First-principles data

## tetragonal Sc₅Pt₄Li [P4/mmm]
vdW-DF2 results
density of states within about 0.2 eV of the Fermi level: 0.756 states/eV per atom

## SrCa3Au4 [P3m1]
DFT (PBEsol) results
density of states within about 0.2 eV of the Fermi level: 0.545 states/eV per atom
shear modulus (Hill average): 8.48 GPa
Young's modulus (Hill average): 23.17 GPa
elastic constant C11: 74.21 GPa
elastic constant C12: 58.60 GPa
elastic constant C13: 19.61 GPa